First-principles data

- Si, V_Si–N_Si pair, charge 0, Cs symmetry, local vibrational mode: the 2nd highest of 2: PBEsol at r2SCAN's lattice harmonic wavenumber (64-site cell, one k-point) 660 cm-1